Calculated properties

Task: estimate the r2SCAN+rVV10 result for I4/mcm Ta2B(211) on Pnma TiB(101).
Answer: work of separation W_sep 4.30 J/m2, shortest interatomic distance across the interface 1.76 angstrom and Φ(film) − Φ(substrate) 0.55 eV

Q: What does r2SCAN+rVV10 give for R-3m NaInSe2(10-14) on F-43m ZnSe(110)?
A: The work of separation W_sep is 0.48 J/m2, the shortest interatomic distance across the interface is 2.57 angstrom and the interface dipole barrier is -1.06 eV.

Q: What does r2SCAN+rVV10 give for Co2MnSi(111) [Fm-3m] on top of CdF2(111) [Fm-3m] (remark: this method failed a lab check: work of separation)?
A: The work of separation W_sep is 1.47 J/m2.

Q: What does r2SCAN+rVV10 give for PdCoO2(01-12) [R-3m] on top of Zn2SnO4(100) [Imma] [spinel (110)] (remark: this method failed a lab check: work of separation)?
A: The work of separation W_sep is 1.37 J/m2.